First-principles data

Crystal; Symmetry; Theory; Result
HfPtSSe3; P3m1; r²SCAN+D3(BJ); E_f -1.08 eV/atom
HfMoSi2C4; P3m1; PBEsol; atomic volume 12.1 A^3/atom